Computed values

* monoclinic NaVWO<sub>6</sub> (Cm): r2SCAN electron DOS mass m<sub>de</sub> 24 m_0, conduction-band effective DOS at 300 K 2.9e+21 cm⁻³, energy of the next conduction band above the lowest one 0.60 eV, effective mass of holes 6.1 m_0, hole density-of-states effective mass 13 m_0, N<sub>V</sub> (300 K) 1.2e+21 cm⁻³
* La6IO12 (R-3): r2SCAN I quadrupolar coupling constant C<sub>Q</sub> (absolute value) 20.1 MHz, highest I NQR frequency 6.04 MHz
* orthorhombic La<sub>3</sub>NiGa<sub>2</sub> (Pnma): r2SCAN N_5d(E<sub>F</sub>) of La in states/(eV·La atom) 0.65, N_4f(E<sub>F</sub>) of La in states/(eV·La atom) 0.080, N_3d(E<sub>F</sub>) of Ni in states/(eV·Ni atom) 0.40, N_4s(E<sub>F</sub>) of Ga in states/(eV·Ga atom) 0.014, N_4p(E<sub>F</sub>) of Ga in states/(eV·Ga atom) 0.73
* orthorhombic RhPd<sub>4</sub>Pt<sub>3</sub> (Pmm2): r2SCAN bulk modulus B<sub>0</sub> 217 GPa